{"compound": "trigonal ZnCdBe₂Te₄", "space_group": "P3m1, #156", "method": "HSE06", "calculated band gap [eV]": 2.14}
{"compound": "rock salt VC", "method": "rVV10", "calculated band gap [eV]": 0.00, "measured": "band gap = 0 eV (NaCl type, a metal, no gap)"}
{"compound": "triclinic AsOF", "space_group": "P1̄, #2", "method": "DD-RSH-CAM", "calculated band gap [eV]": 6.45}
{"compound": "NaGaS2", "space_group": "P-3m1", "system": "on the lattice of NaInS2", "method": "SCAN", "calculated band gap [eV]": 1.84}